According to HSE06 hybrid DFT, Zn-site As in zinc blende ZnSe (in the q = +1 charge state) (remark: from a small supercell, whose images affect the defect strongly) has a distance from As to Se (the 4 nearest Se) of 2.59 Å and a stretching force constant between As and Se (the 4 nearest Se) of 3.5 eV/Å².